First-principles data

formula	symmetry	system	functional	remark	result
ZrNbW4	F-43m, No. 216	Hf-for-W substitution, substitution level 1/16	DFT (r2SCAN)	-	N(E) within ~0.4 eV of E_F 0.450 states/eV per atom
Co2Pd3	R-3m	-	DFT (r2SCAN)	-	N(E) within ~0.4 eV of E_F 1.009 states/eV per atom; spin polarisation of the electronic states near the Fermi level -55.29 %; largest atomic spin magnetic moment 2.108 μ_B
BeTlBr3	C2/m, No. 12	(001)-oriented surface, t_film = 16.3 Å	r²SCAN+rVV10	-	electron affinity (EA) 2.9 eV
Be2CuGaSe4	I-42m, No. 121	-	PET-OMAD-S (machine-learned potential)	-	ΔE_f -0.6 eV per atom
titanium aluminide	P3m1, No. 156	Ta-for-Ti substitution (site 1 of 5), substitution level 1/20	r²SCAN-L	-	N(E) within ~0.4 eV of E_F 0.875 states/eV per atom
PtNiO2	R-3m, No. 166	(11-20)-oriented surface, t_film = 8.5 Å	N12	not the ground state	magnetic moment 0.2 μ_B/atom
CaBi2O4	R-3m, No. 166	two-dimensional crystal, thickness of 2 layers	r²SCAN+rVV10	-	electron affinity (EA) 2.1 eV
Ge3Si	R-3, No. 148	neutral interstitial Ge, 64-atom supercell	DFT-PBEsol	doubtful: the cell, or its vacuum, may be too small for this result	N(E) within ~0.4 eV of E_F 0.275 states/eV per atom
Sc2Ni2Si	Immm, No. 71	(100)-oriented surface, t_film = 7.8 Å	hybrid DFT (HSE06)	-	calculated band gap 0.0 eV
PbGeAs4Te8	Cm, No. 8	-	hybrid DFT (HSE06)	doubtful: the gap is so narrow that the bands may be crossed or inverted	calculated band gap 0.0 eV
Sc2ZrN3	Immm, No. 71	-	SevenNet-l3i5 (machine-learned potential)	-	lowest optical phonon frequency at Γ (imaginary shown as negative) 168.7 cm⁻¹
FePtCu	Imm2	(110) surface, 8.6 Å film	hybrid DFT (HSE06)	doubtful: it includes the strain energy of another functional's geometry	E_surf 1.6 J/m²
Ca3AuIn3SiGe	P-6	-	PET-MAD-S 1.6 (machine-learned potential)	-	VRH shear modulus G 38.71 GPa; E_VRH 94.38 GPa; Γ-point frequency of the computational cell's topmost phonon branch 248.7 cm⁻¹; formation energy referenced to the P-62m phases of Ca3AuIn3Ge2 and Ca3AuIn3Si2 -0.333 meV/atom; Hill-averaged Poisson ratio 0.219; aggregate compressional wave velocity V_P 4.220 km s⁻¹
Mg2AgGaS4	I-42m, No. 121	-	DFT (r2SCAN)	-	calculated band gap 2.6 eV
Ag2MnF6	C2/m, No. 12	-	TASK	-	largest atomic spin magnetic moment 3.173 μ_B
NaAgV2O4F4	P2/c, No. 13	Hf-for-vanadium substitution, substitution level 1/8	DFT (r2SCAN)	-	total magnetic moment per cell 1 μ_B; largest atomic spin magnetic moment 0.274 μ_B
trigonal Na3InCl6	-	Te-for-Cl substitution, substitution level 1/24	DFT-PBEsol	-	ΔE_sub 3.2 eV
Zr2Ti2CN3	R3m, No. 160	-	PET-OMat-S (machine-learned potential)	-	ΔE_f -1.5 eV per atom
Pd7SnP2	Fmmm, No. 69	-	PET-OMat-S (machine-learned potential)	-	lowest optical phonon frequency at Γ (imaginary shown as negative) 59.35 cm⁻¹
Mg2Zn4Se5Te	Cm, No. 8	-	DFT (r2SCAN)	-	effective mass of electrons 0.15 m_e
InAlN2	Pmn21, No. 31	neutral In on the Al site (site 2 of 2), 32-atom supercell	DFT (r2SCAN)	-	average nearest-neighbor outward relaxation at the defect site 0.183 Å; maximum host-atom displacement 0.228 Å
Ga2AsSb	P3m1, No. 156	-	DFT (r2SCAN)	-	length of lattice vector a 4.170 Å; unit cell dimension c 13.73 Å
Pd6AuIn5	Immm, No. 71	(001)-oriented surface, t_film = 20.5 Å	vdW-DF2	-	vacuum work function 4.8 eV
NiHfAs2	Pnma, No. 62	(001)-oriented surface, t_film = 19.4 Å	TASK	-	calculated band gap 0.0 eV